G0W0@r2SCAN run on AgHgZn (I4mm) finished: G0W0 quasiparticle lifetime of electrons 2 eV above the Fermi level = 17.2 fs, G0W0 electron inelastic mean free path at 2 eV = 22.5 nm, G0W0 electron inelastic mean free path at 5 eV = 5.1 nm, hot-hole lifetime at 2 eV (G0W0) = 14.5 fs, G0W0 hole inelastic mean free path at 2 eV = 18.4 nm
G0W0@r2SCAN run on CdNTi3 (Pm-3m), start: r²SCAN finished: G0W0 quasiparticle lifetime of electrons 2 eV above the Fermi level = 2.6 fs, G0W0 electron inelastic mean free path at 2 eV = 0.5 nm, hot-hole lifetime at 2 eV (G0W0) = 4.3 fs, G0W0 hole inelastic mean free path at 2 eV = 1.3 nm, G0W0 electron inelastic mean free path at 5 eV = 0.4 nm
G0W0@r2SCAN run on CuAg2Zn3 (P4/mmm) finished: G0W0 quasiparticle lifetime of electrons 2 eV above the Fermi level = 24.5 fs, G0W0 electron inelastic mean free path at 2 eV = 24.9 nm, G0W0 electron inelastic mean free path at 5 eV = 5.4 nm, hot-hole lifetime at 2 eV (G0W0) = 14.1 fs, G0W0 hole inelastic mean free path at 2 eV = 11.7 nm
G0W0@r2SCAN run on As3Te2 (R-3m) finished: G0W0 quasiparticle lifetime of electrons 2 eV above the Fermi level = 12.4 fs, G0W0 electron inelastic mean free path at 2 eV = 11.0 nm, G0W0 electron inelastic mean free path at 5 eV = 1.9 nm, hot-hole lifetime at 2 eV (G0W0) = 5.5 fs, G0W0 hole inelastic mean free path at 2 eV = 4.5 nm
G0W0@r2SCAN run on CdS2Ta (P6_3/mmc), start: r²SCAN finished: G0W0 quasiparticle lifetime of electrons 2 eV above the Fermi level = 7.5 fs, G0W0 electron inelastic mean free path at 2 eV = 4.9 nm, hot-hole lifetime at 2 eV (G0W0) = 6.5 fs, G0W0 hole inelastic mean free path at 2 eV = 2.2 nm, G0W0 electron inelastic mean free path at 5 eV = 0.7 nm
G0W0@r2SCAN run on HNi3Ti (Pm-3m) finished: G0W0 quasiparticle lifetime of electrons 2 eV above the Fermi level = 1.9 fs, G0W0 electron inelastic mean free path at 2 eV = 0.7 nm, G0W0 electron inelastic mean free path at 5 eV = 0.9 nm, hot-hole lifetime at 2 eV (G0W0) = 7.0 fs, G0W0 hole inelastic mean free path at 2 eV = 1.2 nm
G0W0@r2SCAN run on Bi3SbSn6 (R3m), start: r²SCAN finished: G0W0 quasiparticle lifetime of electrons 2 eV above the Fermi level = 8.6 fs, G0W0 electron inelastic mean free path at 2 eV = 11.3 nm, hot-hole lifetime at 2 eV (G0W0) = 7.0 fs, G0W0 hole inelastic mean free path at 2 eV = 6.4 nm, G0W0 electron inelastic mean free path at 5 eV = 2.9 nm
G0W0@r2SCAN run on CuTe3 (Im-3m) finished: G0W0 quasiparticle lifetime of electrons 2 eV above the Fermi level = 8.5 fs, G0W0 electron inelastic mean free path at 2 eV = 10.5 nm, G0W0 electron inelastic mean free path at 5 eV = 3.8 nm, hot-hole lifetime at 2 eV (G0W0) = 3.3 fs, G0W0 hole inelastic mean free path at 2 eV = 0.6 nm
G0W0@r2SCAN run on AgAlZn2 (R-3m) finished: G0W0 quasiparticle lifetime of electrons 2 eV above the Fermi level = 14.8 fs, G0W0 electron inelastic mean free path at 2 eV = 19.6 nm, G0W0 electron inelastic mean free path at 5 eV = 4.3 nm, hot-hole lifetime at 2 eV (G0W0) = 11.6 fs, G0W0 hole inelastic mean free path at 2 eV = 14.8 nm
G0W0@r2SCAN run on rock salt scandium monobismuthide finished: G0W0 quasiparticle lifetime of electrons 2 eV above the Fermi level = 12.0 fs, G0W0 electron inelastic mean free path at 2 eV = 2.5 nm, G0W0 electron inelastic mean free path at 5 eV = 1.3 nm, hot-hole lifetime at 2 eV (G0W0) = 11.5 fs, G0W0 hole inelastic mean free path at 2 eV = 5.2 nm
G0W0@r2SCAN run on Au4CuSn (R3), start: r²SCAN finished: G0W0 quasiparticle lifetime of electrons 2 eV above the Fermi level = 16.9 fs, G0W0 electron inelastic mean free path at 2 eV = 15.4 nm, hot-hole lifetime at 2 eV (G0W0) = 22.7 fs, G0W0 hole inelastic mean free path at 2 eV = 4.3 nm, G0W0 electron inelastic mean free path at 5 eV = 3.5 nm
G0W0@r2SCAN run on Ti3Ta (Fm-3m) finished: G0W0 quasiparticle lifetime of electrons 2 eV above the Fermi level = 3.6 fs, G0W0 electron inelastic mean free path at 2 eV = 1.6 nm, G0W0 electron inelastic mean free path at 5 eV = 0.4 nm, hot-hole lifetime at 2 eV (G0W0) = 2.1 fs, G0W0 hole inelastic mean free path at 2 eV = 0.7 nm
G0W0@r2SCAN run on NaCl-type thorium nitride finished: G0W0 quasiparticle lifetime of electrons 2 eV above the Fermi level = 8.9 fs, G0W0 electron inelastic mean free path at 2 eV = 3.8 nm, G0W0 electron inelastic mean free path at 5 eV = 0.5 nm, hot-hole lifetime at 2 eV (G0W0) = 13.5 fs, G0W0 hole inelastic mean free path at 2 eV = 7.1 nm
G0W0@r2SCAN run on ScHf3N4 (Pm-3m) finished: G0W0 quasiparticle lifetime of electrons 2 eV above the Fermi level = 6.9 fs, G0W0 electron inelastic mean free path at 2 eV = 6.0 nm, G0W0 electron inelastic mean free path at 5 eV = 1.1 nm, hot-hole lifetime at 2 eV (G0W0) = 6.9 fs, G0W0 hole inelastic mean free path at 2 eV = 6.6 nm
G0W0@r2SCAN run on P4Si (R-3m) finished: G0W0 quasiparticle lifetime of electrons 2 eV above the Fermi level = 15.5 fs, G0W0 electron inelastic mean free path at 2 eV = 14.1 nm, G0W0 electron inelastic mean free path at 5 eV = 3.7 nm, hot-hole lifetime at 2 eV (G0W0) = 10.4 fs, G0W0 hole inelastic mean free path at 2 eV = 11.3 nm
G0W0@r2SCAN run on Bi2Ga5 (R-3m), start: r²SCAN finished: G0W0 quasiparticle lifetime of electrons 2 eV above the Fermi level = 9.5 fs, G0W0 electron inelastic mean free path at 2 eV = 9.8 nm, hot-hole lifetime at 2 eV (G0W0) = 8.0 fs, G0W0 hole inelastic mean free path at 2 eV = 7.8 nm, G0W0 electron inelastic mean free path at 5 eV = 1.9 nm
G0W0@r2SCAN run on AuGe (Cmcm) finished: G0W0 quasiparticle lifetime of electrons 2 eV above the Fermi level = 9.6 fs, G0W0 electron inelastic mean free path at 2 eV = 9.4 nm, G0W0 electron inelastic mean free path at 5 eV = 2.5 nm, hot-hole lifetime at 2 eV (G0W0) = 8.9 fs, G0W0 hole inelastic mean free path at 2 eV = 5.9 nm
G0W0@r2SCAN run on HfN4Sc3 (P6_3/mmc) finished: G0W0 quasiparticle lifetime of electrons 2 eV above the Fermi level = 7.2 fs, G0W0 electron inelastic mean free path at 2 eV = 2.7 nm, G0W0 electron inelastic mean free path at 5 eV = 0.7 nm, hot-hole lifetime at 2 eV (G0W0) = 15.6 fs, G0W0 hole inelastic mean free path at 2 eV = 4.8 nm
G0W0@r2SCAN run on C2Re3W (P3m1) finished: G0W0 quasiparticle lifetime of electrons 2 eV above the Fermi level = 15.9 fs, G0W0 electron inelastic mean free path at 2 eV = 7.2 nm, G0W0 electron inelastic mean free path at 5 eV = 0.9 nm, hot-hole lifetime at 2 eV (G0W0) = 10.0 fs, G0W0 hole inelastic mean free path at 2 eV = 2.8 nm
G0W0@r2SCAN run on C2NbTi (I4_1/amd) finished: G0W0 quasiparticle lifetime of electrons 2 eV above the Fermi level = 8.8 fs, G0W0 electron inelastic mean free path at 2 eV = 3.7 nm, G0W0 electron inelastic mean free path at 5 eV = 1.5 nm, hot-hole lifetime at 2 eV (G0W0) = 15.0 fs, G0W0 hole inelastic mean free path at 2 eV = 10.9 nm
G0W0@r2SCAN run on H3NiSr (Pm-3m) finished: G0W0 quasiparticle lifetime of electrons 2 eV above the Fermi level = 15.3 fs, G0W0 electron inelastic mean free path at 2 eV = 7.0 nm, G0W0 electron inelastic mean free path at 5 eV = 1.2 nm, hot-hole lifetime at 2 eV (G0W0) = 5.6 fs, G0W0 hole inelastic mean free path at 2 eV = 0.5 nm
G0W0@r2SCAN run on tetragonal tin monophosphide finished: G0W0 quasiparticle lifetime of electrons 2 eV above the Fermi level = 18.0 fs, G0W0 electron inelastic mean free path at 2 eV = 15.7 nm, G0W0 electron inelastic mean free path at 5 eV = 2.7 nm, hot-hole lifetime at 2 eV (G0W0) = 16.2 fs, G0W0 hole inelastic mean free path at 2 eV = 13.6 nm